r²SCAN run on orthorhombic Cs2 O4 P1 Tl1 (space group Imm2) finished: median energy of the optical transitions = 10.42 eV
AK13 run on cubic perovskite potassium niobate finished: median energy of the optical transitions = 5.258 eV
r²SCAN run on rhombohedral Mg4 S5 Zn1 (space group R-3m), constrained to the Mg₄ZnSe₅ lattice finished: median energy of the optical transitions = 6.281 eV
SOGGA run on rhombohedral Ag1 Br1 O2 Sr2 (space group R-3m) finished: median energy of the optical transitions = 7.076 eV
revM11 run on tetragonal cesium tin bromide (space group P4/mbm), constrained to the CsPbBr₃ lattice finished: median energy of the optical transitions = 10.86 eV
TASK run on trigonal Al3 B3 N3 P2 Sb1 (space group P31m), +1.5% equibiaxial strain in (0001) finished: median energy of the optical transitions = 6.353 eV
HLE16 run on tetragonal Ga2 Se1 Si1 (space group I-42d), shear strain of +4.5% between the [100] and [001] directions finished: median energy of the optical transitions = 4.069 eV
r2SCAN+D3(BJ) run on orthorhombic F8 Ga1 Nb1 (space group Amm2), constrained to the InNbF₈ lattice finished: median energy of the optical transitions = 10.02 eV
HSE06+BSE run on Ni2In-type calcium hydride (space group P6₃/mmc), initially P63/mmc finished: median energy of the optical transitions = 4.607 eV
HSE06+BSE run on cubic Al1 Co1 Li1 Nb1 (space group F-43m), uniaxially strained by -0.8% along [110] finished: median energy of the optical transitions = 2.601 eV
GGA-PBEsol run on monoclinic Ag1 As1 Na2 S3 Se1 (space group Cm) finished: median energy of the optical transitions = 4.135 eV
r²SCAN run on CsAu2PO4 (space group I-42m) finished: median energy of the optical transitions = 7.348 eV